Computed values

## Fe₂SiO₄ olivine, T/K = 300
r2SCAN+U results
κL along a in a single 100 nm grain: 1.8 W m⁻¹ K⁻¹
lattice thermal conductivity along the b axis within a single 100 nm grain: 4.3 W m⁻¹ K⁻¹
c-axis κph within one 100 nm crystallite: 3.7 W m⁻¹ K⁻¹